Calculated properties

SmPtGa4 (Cmcm) by DFT-r2SCAN => cell volume per atom 18.5 Å³/atom
Ag3PdF6 (P2_1/c) by DFT-r2SCAN => shear modulus G 9 GPa, Young's modulus (Y) 25 GPa
ZnInAlTe4 (I-4), (100) face by r²SCAN+rVV10 => VBM depth below vacuum 5.53 eV
CuAl7Ti8N16 (P-1), (312) face by DFT-PBEsol => work function Φ 3.12 eV